1. Cl adatom on H-terminated Ge(111) (one H per top-layer Ge atom), coverage 0.80 per nm², reacted: HCl (with H from the surface, unbound): RPBE-D3//r2SCAN+rVV10 (remark: not checked against measurements; other products may be lower) adsorption energy with surface reaction, referenced to the gas-phase molecule (exothermic negative) -1.69 eV
2. low-cristobalite SiO2(101) with 4.9 single silanol groups per square nanometre, reaction O-HfCl3* + MeNH2 → O-HfCl2(NHMe)* + HCl (co-reactant's ligand exchange; following O-H* + HfCl4 → O-HfCl3* + HCl; the grafted Hf is bonded to one O and one OH of the surface), lateral cell area of 1.63 nm²: transition-state theory on HSE06-D3(BJ)//r2SCAN+rVV10 (remark: r2SCAN+rVV10 missed its lab check on barriers; a lower path may exist; the products lie above the transition state; the saddle may be that of another motion) log10 r (r in s⁻¹ per free site), from the gas phase at 1 Torr and 300 °C -2.4, log10 r (r in s⁻¹ per free site), from the gas phase at 1 Torr and 400 °C -1.6, log10 of the rate constant in s⁻¹ from the adsorbed state at 100 °C -10.0, log10 of the rate constant in s⁻¹ from the adsorbed state at 200 °C -4.8, log10 of the rate constant in s⁻¹ from the adsorbed state at 300 °C -1.3, log10 of the rate constant in s⁻¹ from the adsorbed state at 400 °C 1.1